Simulation summary

DFT-PBEsol run on OH-terminated α-cristobalite SiO₂(101) with 4.9 single Si-OH groups per nm², band of the rock of CH2 bonded to C and Si (mixed with the antisymmetric Si-O stretch of O bonded to C and Si; one mode per cell) at the reacting site after the step O-H* + Si(nPr)(OMe)3 → O-Si(nPr)(OMe)2* + MeOH, 1.6 nm² per periodic cell (remark: not checked against measurements; the product may have lower forms; less sure, as it couples to atoms that were held; rough, from few k-points) finished: infrared band strength per cell, summed over the two in-plane axes = 25 km/mol
DFT-HSE06 run on rutile tin dioxide, point defect Sc_Sn, charge +1, spin 1, about C2v symmetry, nucleus: Sc with 6 O at 2.01 to 2.27 Å, part of the defect, 2.27 Å from the atom with the most spin (remark: transition-metal guests' couplings missed their lab check) finished: A(⁴⁵Sc) principal value of smallest magnitude = -10.3 MHz, intermediate-magnitude principal value of the ⁴⁵Sc hyperfine tensor = -10.7 MHz, principal ⁴⁵Sc hyperfine coupling constant (largest in magnitude) = -11.2 MHz, ⁴⁵Sc contact hyperfine coupling due to core spin polarization = 1.20 MHz
r²SCAN+rVV10 run on clean Si₀.₂₅Ge₀.₇₅(001) with the 2×1 reconstruction, band of the bend of SiH bonded to two Ge and Si (2 modes per cell) at the reacting site after the step PH3(g) → PH2* + H* (at the two atoms of one dimer (bare Si and bare Si)), 2.5 nm² per periodic cell (remark: the product may have lower forms) finished: minimum harmonic wavenumber among the band's modes = 608 cm⁻¹, ν̃_harm of the band's highest-wavenumber component = 614 cm⁻¹
DD-PBE0 on HSE06 geometries run on monoclinic gallium oxide, Fe_Ga–N_O center, charge +1, spin 5/2, on the Ga site with 6 O at a mean 2.00 Å and the O site with 3 Ga at a mean 1.87 Å, about Cs symmetry, nucleus: Ga with 3 O at 1.83 to 1.86 Å and 1 N at 1.96 Å, 3.39 Å from the atom with the most spin, mean of 2 alike (remark: the isotropic part lacks core polarization) finished: isotropic hyperfine parameter a(⁶⁹Ga) = 2.67 MHz, anisotropic part (A∥ − a_iso)/2 of the ⁶⁹Ga hyperfine interaction = 0.55 MHz
RPBE on r²SCAN geometries run on C1 N1 Ti2 in I4₁/amd, No. 141, vacancy-mediated migration of chromium, ordered compound, not a random alloy, X_Ti–V_Ti pair (X = migrating atom) (remark: not checked against measurements) finished: impurity–vacancy binding energy (positive if attractive) = 0.16 eV
G0W0@ωB97X-D3(BJ)//ωB97X-D3(BJ) run on gaseous FNO2, name: nitryl fluoride finished: IE of occupied level 1, numbered from the top with degenerate levels merged = 13.5 eV, IE of occupied level 2, numbered from the top with degenerate levels merged = 14.0 eV, IE of occupied level 3, numbered from the top with degenerate levels merged = 14.6 eV, IE of occupied level 4, numbered from the top with degenerate levels merged = 16.1 eV, IE of occupied level 5, numbered from the top with degenerate levels merged = 16.7 eV, IE of occupied level 6, numbered from the top with degenerate levels merged = 20.0 eV
DFT-r2SCAN run on amorphous gallium zinc oxide with an atomic Ga:Zn ratio of 1:5, Zn atom (bonded to 4 O; 3.72 Å from the defect) at an O vacancy (charge 0; the missing O was bonded to 1 Ga and 2 Zn; nearest metals Zn at 1.6 Å, Zn at 1.6 Å, Ga at 2.4 Å, Zn at 2.7 Å and Zn at 2.8 Å) (remark: not checked against measurements; a learned potential made the glass; with the core hole its sign may differ) finished: initial-state Zn 1s core-level binding energy shift relative to the Zn average in the defect-free film = -0.04 eV, initial-state Zn 1s core-level binding energy shift relative to the same atom in the defect-free structure = -0.07 eV
r²SCAN ΔSCF on r²SCAN+rVV10 geometries run on half-monolayer (2×1) phase of O in triply coordinated sites on W(110), C atom (in CH3; bonded to 3 H, and to 3 W of the surface) of the adsorbed product of the step AlMe3 → AlMe2* + Me*, adsorbed at a surface density of 0.88 × 10¹⁴ per cm² (remark: its lab check passed, but had no case like this; the product may have lower forms) finished: C 1s core-level binding energy relative to EF (calibrated against one experimental peak) = 283.90 eV